Simulation summary

- InNi$_2$Zn (P4/mmm): HSEsol lowest optical-branch frequency at the BZ center (negative for an imaginary mode) 114.2 cm⁻¹
- ZnHfO3 (R3c), on the lattice of ZnTiO3: DFT (PBEsol) lowest optical-branch frequency at the BZ center (negative for an imaginary mode) 122.1 cm⁻¹, average high-frequency dielectric constant 4.775, directionally averaged long-wavelength refractive index 2.185, optical anisotropy Δn (n$_e$ − n$_o$) -0.045
- double perovskite La$_2$NaO$_6$Ta: DFT (r2SCAN) lowest optical-branch frequency at the BZ center (negative for an imaginary mode) 62.59 cm⁻¹, average high-frequency dielectric constant 4.197, directionally averaged long-wavelength refractive index 2.049
- Mn$_2$TaTi$_4$V$_3$ (Amm2), +2% [100] uniaxial strain: PET-OMAD-S (machine-learned potential) lowest optical-branch frequency at the BZ center (negative for an imaginary mode) 23.72 cm⁻¹
- CoNZn$_3$ (P4/mmm), +1% [001] uniaxial strain: DFT (r2SCAN) lowest optical-branch frequency at the BZ center (negative for an imaginary mode) -108.1 cm⁻¹
- CaMgSe2 (P4/mmm): PET-MAD-S 1.6 (machine-learned potential) lowest optical-branch frequency at the BZ center (negative for an imaginary mode) 77.18 cm⁻¹
- Al$_3$Cu$_2$ (I4/mmm), pressurized to 4 GPa: hybrid DFT (HSE06) lowest optical-branch frequency at the BZ center (negative for an imaginary mode) 107.1 cm⁻¹
- NbO$_{10}$P$_2$Ta (Amm2): HISS lowest optical-branch frequency at the BZ center (negative for an imaginary mode) 56.74 cm⁻¹
- MoNb$_2$Si$_2$ (P4/mbm): PET-MAD-S 1.6 (machine-learned potential) lowest optical-branch frequency at the BZ center (negative for an imaginary mode) 120.4 cm⁻¹
- Al$_2$La$_4$O (I4/mmm): hybrid DFT (HSE06) lowest optical-branch frequency at the BZ center (negative for an imaginary mode) 44.71 cm⁻¹
- MnCo2Sn (Fm-3m), +3% uniaxial strain along [110]: SevenNet-l3i5 (machine-learned potential) lowest optical-branch frequency at the BZ center (negative for an imaginary mode) 110.3 cm⁻¹
- BaO (P6$_3$mc): DFT (r2SCAN) lowest optical-branch frequency at the BZ center (negative for an imaginary mode) 42.17 cm⁻¹, average high-frequency dielectric constant 3.626, directionally averaged long-wavelength refractive index 1.904, optical anisotropy Δn (n$_e$ − n$_o$) 0.029; vs experimental value: BaO (Fm-3m): electronic permittivity 4 (298 K), refractive index 1.98 (at 589 nm, made by fusion)
- CdMgTe$_4$Zn$_2$ (R3m): DFT (r2SCAN) lowest optical-branch frequency at the BZ center (negative for an imaginary mode) 27.61 cm⁻¹, average high-frequency dielectric constant 6.997, directionally averaged long-wavelength refractive index 2.645
- Al$_2$Ga$_3$N$_4$P (Cm): DFT (r2SCAN) lowest optical-branch frequency at the BZ center (negative for an imaginary mode) 112.4 cm⁻¹
- S$_2$SeZn$_3$ (Immm): DFT (r2SCAN) lowest optical-branch frequency at the BZ center (negative for an imaginary mode) -43.94 cm⁻¹
- CoNi3 (R-3m), +2.4% biaxial strain in the (0001) plane: MACE-MPA-0 (machine-learned potential) lowest optical-branch frequency at the BZ center (negative for an imaginary mode) 107.1 cm⁻¹
- BiHf$_2$NaO$_6$ (Imm2), +1% [001] uniaxial strain: HISS+SOC lowest optical-branch frequency at the BZ center (negative for an imaginary mode) 53.57 cm⁻¹
- Al$_2$IrPt (Fm$\bar{3}$m): GAM lowest optical-branch frequency at the BZ center (negative for an imaginary mode) 125.3 cm⁻¹
- Al$_4$Ga$_2$NiY (P4/mmm): MACE-MPA-0 (machine-learned potential) lowest optical-branch frequency at the BZ center (negative for an imaginary mode) 18.18 cm⁻¹
- BeCd$_4$Se$_5$ (I$\bar{4}$), pressurized to 2 GPa: DFT (r2SCAN) lowest optical-branch frequency at the BZ center (negative for an imaginary mode) 50.22 cm⁻¹, average high-frequency dielectric constant 6.359, directionally averaged long-wavelength refractive index 2.522
- AuInPd$_4$ (C2/m), pressurized to 9 GPa: DFT (r2SCAN) lowest optical-branch frequency at the BZ center (negative for an imaginary mode) 105.3 cm⁻¹
- CGePb$_{10}$ (P3m1): DFT (r2SCAN) lowest optical-branch frequency at the BZ center (negative for an imaginary mode) 11.86 cm⁻¹
- HfNbNiSi$_3$ (Amm2): hybrid DFT (HSE06) lowest optical-branch frequency at the BZ center (negative for an imaginary mode) 122.6 cm⁻¹
- NiRh$_2$V (P4/mmm): SevenNet-l3i5 (machine-learned potential) lowest optical-branch frequency at the BZ center (negative for an imaginary mode) 76.95 cm⁻¹